DFT results

Task: estimate the DFT-PBE result for EuCO3 (R3m, rhombohedral).
Answer: volume per atom 13.2 A^3/atom